{"compound": "Ti₃Sb₂S₈", "space_group": "R-3m, rhombohedral", "method": "HSE06+D3", "calculated min. direct gap [eV]": 1.08, "crystal density [g/cm3]": 3.76, "signed distance to the hull of all other phases (positive above) [meV/atom]": 82}
{"compound": "TiRbF₄", "space_group": "P4/nmm, tetragonal", "system": "(001) slab", "method": "r2SCAN", "VBM depth below vacuum [eV]": 1.94}